* ordered InP0.25As0.25Sb0.5 (space group Pmm2), +1% biaxial strain in the (001) plane, other dimensions held: r2SCAN meta-GGA lowest Γ-point phonon frequency excluding acoustic modes (imaginary reported as negative) 38.85 1/cm
* Al3PdZr2 (space group R-3m), +1.5% uniaxial strain along [1-100]: r2SCAN meta-GGA unit cell dimension a 5.402 angstrom, unit-cell edge length c 12.56 angstrom, mass density 5.853 g/cm³, avg. NN distance r_NN 2.749 angstrom, shortest bond length from Al to its first coordination sphere 2.603 angstrom, first-shell Al bond distance (max.) 2.701 angstrom
* CdP2 (space group Pna21): r²SCAN+D3(BJ) static ε_r 10.5
* Y2Ge2O7 (space group C2/m), +2% biaxial strain in the (001) plane: r2SCAN meta-GGA (remark: without LO-TO splitting) ω_max(Γ) 941 1/cm
* InGaZnO4 (indium gallium zinc oxide) (space group R3m), +1% biaxial strain in the (0001) plane: vdW-DF-C09 E(ε) − E(0) 1.852 meV/atom, average of the two in-plane principal stresses (tension taken as positive) 2.499 GPa
* HfO (space group P-62m): MS2 cell volume per atom 12.2 Å³/atom
* NiCu2Ba (space group R3m): DFT-LDA DOS within ~0.2 eV of E_F 0.568 states/eV per atom, avg. Fermi velocity v_F 4.637 10⁵ m/s
* C40 tantalum digermanide, at 5 GPa: PET-OMAD-S (machine-learned potential) lowest Γ-point phonon frequency excluding acoustic modes (imaginary reported as negative) 101.2 1/cm
* Cd2SnO4 (cadmium orthostannate) (space group Pbam), -2.4% biaxial strain in the (100) plane: r²SCAN+SOC theoretical E_g 1.21 eV
* In2Co3B2 (space group Cmmm): PET-OMat-S (machine-learned potential) lowest Γ-point phonon frequency excluding acoustic modes (imaginary reported as negative) 57.27 1/cm
* GaHf2Sb3 (space group P-4m2), at 6 GPa: r2SCAN meta-GGA cell volume per atom 21.0 Å³/atom
* AlAuLiCa (space group Cmc21), on the lattice of CaMgAuAl: DFT (PBEsol) total EPC strength λ 0.351, electron mean free path at 300 K 7.020 nm
* K2NiF4-type C2S, +2% biaxial strain in the (100) plane: PBE0 theoretical E_g 6.82 eV
* α-elemental nitrogen (space group Pa-3), at 3 GPa: rVV10 (remark: doubtful: the result may have an error that comes from the set-up or the analysis) lowest Γ-point phonon frequency excluding acoustic modes (imaginary reported as negative) 25.89 1/cm
* monoclinic indium digermanate, +2.4% shear strain between [100] and [010]: WC theoretical E_g 2.06 eV [measured: unstrained In2Ge2O7 (C2/m): band gap 4.43 eV]
* SrAg5 (space group P6/mmm), +3% biaxial strain in the (11-20) plane: DFT (PBEsol) (remark: without LO-TO splitting) ω_max(Γ) 200 1/cm
* Ir2InGa (space group P4/mmm): r2SCAN meta-GGA (remark: doubtful) avg. Fermi velocity v_F 8.374 10⁵ m/s
* AsSb3Se3Te3 (space group Pm): r²SCAN+rVV10+SOC cell volume per atom 29.4 Å³/atom
* TaAu2Cu (space group P4mm): MS-PBEl (remark: doubtful: it includes the strain energy of another functional's geometry) formation enthalpy -0.05 eV per atom
* ordered LiIn0.5Ga0.5Te2 (space group I-4): r²SCAN+D3(BJ) cell volume per atom 30.9 Å³/atom
* AlZnMgY (space group F-43m), at 1.5 GPa: r2SCAN meta-GGA theoretical E_g 0.00 eV
* Pb2AlNbO6 (space group Pmm2): DFT (PBEsol) lowest Γ-point phonon frequency excluding acoustic modes (imaginary reported as negative) 25.06 1/cm, mean electronic dielectric constant ε_∞ 6.926, directionally averaged long-wavelength refractive index 2.632
* Sn3Pb3S2Se4 (space group P-3m1), +1.5% uniaxial strain along [1-100]: rev-vdW-DF2 theoretical E_g 0.00 eV
* AlYLu2O6 (space group R-3), on the lattice of La2YAlO6: mTASK theoretical minimum direct energy gap 6.595 eV